Simulation summary

DFT (r2SCAN) run on substitutional Sn on Si sites at the (011) twin boundary in C54 TiSi2, 3.53 solute atoms per nm², axes named a < b < c finished: shortest Sn-Si distance = 2.66 Å, shortest Sn-Ti distance = 2.69 Å, Bader charge of the Sn solute = -0.36 e, expansion normal to the boundary, relative to the clean one = 0.17 Å
DFT (r2SCAN) run on substitutional Sn (Ni site) at the (110) twin boundary of NiSi in the MnP structure, solute coverage 1.47 atoms/nm² finished: shortest Sn-Si distance = 2.57 Å, shortest Sn-Ni distance = 2.63 Å, Bader charge of the Sn solute = 0.38 e, expansion normal to the boundary, relative to the clean one = 0.19 Å